Calculated properties

DFT-r2SCAN run on tetragonal Co2RhAl3 [P4/mmm, #123] finished: resistivity–mean free path product along the worst axis = 39.7 ×10⁻¹⁶ Ω m²
r²SCAN+rVV10 run on FrKTe5 [Cm] finished: conduction-band effective mass = 0.26 m₀
r²SCAN+U run on TlPuV2O8 [C2/m] finished: magnetic moment per atom = 0.25 μB per atom
DFT-r2SCAN run on tetragonal TiPdIn2 [P4/mmm, #123] finished: bulk modulus B_0 = 109 GPa
DFT-r2SCAN run on orthorhombic CaLaAg4 [Imm2, #44] finished: reflectivity (450 nm) = 49 %, reflectivity (550 nm) = 61 %, reflectivity (633 nm) = 65 %, reflectivity (650 nm) = 66 %
DFT-r2SCAN run on monoclinic Ba8In8O19 [Cm, #8] finished: electron effective mass along the b axis = 0.38 m₀, electron effective mass m_e* at 9° to [10−1] = 0.67 m₀, electron effective mass m_e* at 8° to [101] = 0.74 m₀
DFT-r2SCAN run on tetragonal V4FeRh [P4/mmm, #123] finished: magnetic moment per atom = 0.19 μB per atom
DFT-r2SCAN run on SrZrZn4 [P6/mmm] finished: mean atoms-in-molecules (AIM) charge on Sr = 1.39 e, mean atoms-in-molecules (AIM) charge on Zr = 1.39 e, mean atoms-in-molecules (AIM) charge on Zn = -0.70 e